Q: What does PBEsol on HSE06 bands+SOC give for Al1 As2 B1 (P-4m2) (+2% biaxial strain in the (001) plane)?
A: The hole mobility at 300 K (mean over directions) is 645.9 cm²/(V s) and the hole mobility at 300 K (in the strained plane, on average) is 679.3 cm²/(V s).